compound, case, method, remark, result
(0001) surface of α-quartz (SiO2) with 9.7 geminal silanol groups per nm², "N atom (in C8H25N4Zr; bonded to H, 2 C and Zr; donating an H bond to O) of reacted Zr(NMe2)4 (turned into C8H25N4Zr (with H from the slab, on O)), surface coverage 0.70 nm⁻²", r2SCAN ΔSCF on r2SCAN+rVV10 geometries, "its lab check passed, but had no case like this; other products may be lower", "core-level N 1s binding energy (from the vacuum level of the adsorbate-free surface, calibrated to one measured line) 405.19 eV"
NH2/NH-terminated β-Si3N4(0001) with 6.0 NH2 nm⁻² and 6.0 NH nm⁻², "N atom (in C6H18N3Zr; bonded to 2 C and Zr; accepting an H bond from N; one of 3 alike) of the adsorbed product of the step N-H* + Zr(NMe2)4 → N-Zr(NMe2)3* + HNMe2, surface coverage 0.67 nm⁻²", r2SCAN ΔSCF on r2SCAN+rVV10 geometries, "its lab check passed, but had no case like this; the product may have lower forms", "core-level N 1s binding energy (from the vacuum level of the adsorbate-free surface, calibrated to one measured line) 401.21 eV; core-level N 1s binding-energy shift (relative to the substrate's own line) 0.79 eV; initial-state part of the N 1s shift (relative to the substrate's own line) 0.53 eV; final-state (screening) part of the N 1s shift (relative to the substrate's own line) 0.26 eV"